Cu2 Ge1 Mg1 S2 Se2 in C2, #5; r²SCAN; mass per unit volume 4.44 g/cm³; formation energy ΔEcp relative to the most competing phases 29 meV per atom; cohesion energy 3.69 eV atom⁻¹
YFeW2O8 in P-1; r2SCAN+U; largest atom-resolved magnetic moment 3.34 μ_B; magnetisation μ0M 0.00 T; min(E_non-FM) − EFM -46 meV per magnetic atom
Ca2 Ga2 O5 in Ima2, #46, (010) facet; RPBE (remark: on (010), N next to Ga, H to O); activation barrier Ea for NH₃(ads) dissociation calculated with the RPBE functional 0.30 eV; RPBE transition-state energy for NH₃ dissociation -0.608 eV; RPBE dissociative adsorption energy of NH₃ (adjacent fragments) -0.84 eV
ordered Mg₀.₅Cd₀.₅Te in P-4m2, #115; HSE06; calculated band-gap energy 2.33 eV